Simulation summary

Formula & Space group & Functional & Remark & Formation energy [eV atom⁻¹] \\
\hline
SnSi7Ge2 & Cm & WC & doubtful: it includes the strain energy of another functional's geometry & 0.05 \\